First-principles data

| compound | space group | case | theory | change in total magnetization [μB] |
|---|---|---|---|---|
| germanium(IV) selenide (GeSe2) | Ibam | V_Ge^{0} defect, Ge-rich growth conditions | r2SCAN+rVV10 | 0.0 |